## SiC (P63mc), Ni on Si's site at the Si core of the Frank partial of vacancy type, 4H polytype, Burgers vector 1/4[0001], line along ⟨11-20⟩, fault plane (0001), lowest core structure found, one defect per 12.3 Å of line
r²SCAN results
remark: this method missed its lab check in Si; the clean core has a lower form, which was corrected for
defect–dislocation binding energy at EF = EV + 0.57 eV, positive for attraction: 2.64 eV
defect–dislocation binding energy at EF = EV + 1.74 eV, positive for attraction: 2.22 eV

## Si (Fd-3m), Re on Si's site at the Frank partial of interstitial type, Burgers vector 1/3⟨111⟩, line along ⟨110⟩, fault plane (111), core structure: 5/7 ring, with every atom fourfold, one defect per 15.4 Å of line
r²SCAN results
remark: this method missed its lab check
defect–dislocation interaction energy at defect charge q = -1, with attraction counted as positive: 1.27 eV
defect–dislocation interaction energy at defect charge q = 0, with attraction counted as positive: 1.40 eV